Computed values

| Formula | Case | Functional | Quadrupole coupling eQVzz/h of ⁶⁷Zn [MHz] | Field-gradient asymmetry η | Net spin on the atom (in its Voronoi cell) [electrons] | Net s spin on the atom (in its PAW sphere) [electrons] | Net p spin on the atom (in its PAW sphere) [electrons] | Net d spin on the atom (in its PAW sphere) [electrons] |
|---|---|---|---|---|---|---|---|---|
| zinc monoxide | Ag on the Zn site neighboring Si on the Zn site (Ag_Zn–Si_Zn), charge +2, spin 1/2, about C1 symmetry, nucleus: Zn with 4 O at 1.96 to 2.02 Å, 2.95 Å from the atom with the most spin | HSE06 | 9.47 | 0.47 | 0.005 | -0.001 | -0.001 | 0.007 |